Simulation summary

compound, symmetry, system, theory, lattice thermal conductivity along c at 600 K by the Boltzmann equation in r2SCAN [W/(m K)]
Al4SiO8, P-1, temperature: 600, DFT-r2SCAN, 6.78
BeTe, F-43m, temperature: 600, r2SCAN+rVV10, 40.21
Sr4CaO5, R-3m, temperature: 600, DFT-r2SCAN, 3.29
strontium phosphide SrP3, #12, temperature: 600, DFT-r2SCAN, 1.47